First-principles data

[r2SCAN meta-GGA] ZnO (hexagonal, P63mc) with 2.78% Ce occupancy on the Zn site (1.2×10²¹ cm⁻³), neutral dopants repeated periodically, r2SCAN lattice constants of the undoped host, site symmetry m (C_s), SOC neglected (remark: not checked against measurements; another form is close in energy, and other methods may prefer it): mean energy of the lowest majority-spin Ce f level in the conduction band (above the valence band edge) = 2.40 eV, bottom of the lowest majority-spin Ce f level in the conduction band (above the valence band edge) = 2.25 eV, top of the lowest majority-spin Ce f level in the conduction band (above the valence band edge) = 2.48 eV, filling of the lowest majority-spin Ce f level in the conduction band = 90 %, share on Ce of the lowest majority-spin Ce f level in the conduction band = 90 %